Computed values

At the HSE06 on r²SCAN+rVV10 geometries level, polar orthorhombic (Pca21) HfO₂ with Gd on 6.25% of the cation sites and compensating vacancies on 1.56% of the O sites ((111) layer under equibiaxial strain of +3%, one Hf₃₀Gd₂O₆₃ special quasi-random cell, domain-wall-free polarization reversal through the tetragonal phase) (remark: the tetragonal structure is no minimum here, so the path may pass by others; 4f levels left out) shows a calculated band gap (at the transition state) of 5.05 eV.